DFT results

In3BN4 [Pm] / DFT-PBE / mean bond length between the In site and its 4 nearest neighbours 2.172 Å
In4PAsSb2 [Cm] / DFT-PBEsol / mean bond length between the In site and its 4 nearest neighbours 2.709 Å
In3GaN4 [Pm] / DFT-PBEsol / mean bond length between the In site and its 4 nearest neighbours 2.149 Å
InGaN2 [Cm] / DFT-PBE / mean bond length between the In site and its 4 nearest neighbours 2.153 Å